Task: estimate the r²SCAN result for ordered Ta₀.₂₅Nb₀.₇₅N (C2/m) (external pressure of 10 GPa).
Answer: density of states within about 0.2 eV of the Fermi energy 0.358 states/eV per atom

Q: What does GGA-PBE give for WMo2 (C2/m) (-2% biaxial strain in the (001) plane)?
A: The density of states within about 0.2 eV of the Fermi energy is 0.541 states/eV per atom.

Task: estimate the r²SCAN result for Pb₂MgSn₂Te₅ (P4mm) (cell parameters taken from Pb₂CdSn₂Te₅) (remark: doubtful).
Answer: density of states within about 0.2 eV of the Fermi energy 0.245 states/eV per atom

Task: estimate the optB86b-vdW result for WAl (Cmme).
Answer: density of states within about 0.2 eV of the Fermi energy 0.592 states/eV per atom and mean Fermi speed 4.760 10⁵ m/s